- triclinic CrVO3 (P1): r²SCAN+U shifted to the HSE06 gap refractive index n (λ → ∞) 2.34, clamped-ion dielectric permittivity ε(∞) 5.50, 589 nm refractive index 2.50, birefringence in the long-wavelength limit 0.026, birefringence value (Δn) at λ = 589 nm 0.051, E_onset (direct absorption, α = 1/μm) 2.48 eV
- C12H8F2N2 (P21/c): r²SCAN+rVV10 shifted to the HSE06 gap refractive index n (λ → ∞) 1.91, clamped-ion dielectric permittivity ε(∞) 3.64, 589 nm refractive index 2.03, birefringence in the long-wavelength limit 0.726, birefringence value (Δn) at λ = 589 nm 0.964, E_onset (direct absorption, α = 1/μm) 3.34 eV